| crystal | space group | system | method | result |
|---|---|---|---|---|
| Ru | P63/mmc | ordered alloy with Ni on 1 of 16 Ru sites, neutral Ru15Ni cell of symmetry P-6m2 | GGA-PBEsol | average lattice parameter a referred to the host unit cell 2.682 Å; average c-axis length normalized to the host unit cell 4.230 Å |
| Cu | Fm-3m | ordered alloy with Mg on 1 of 16 Cu sites, neutral Cu15Mg cell of symmetry Im-3m | RPBE | average lattice parameter a referred to the host unit cell 3.710 Å |